Computed values

bare monoclinic ZrO2(-111), I atom (bonded to Hf, and to Zr of the surface; I-Hf 2.93 Å, I-surface Zr 3.20 Å) of intact adsorbed HfI4, coverage 0.75 per nm² | PBEsol ΔSCF on r2SCAN+rVV10 geometries (remark: not checked against measurements) | I 3d5/2 XPS chemical shift referenced to the I atom bonded to Hf in the free HfI4 molecule -2.24 eV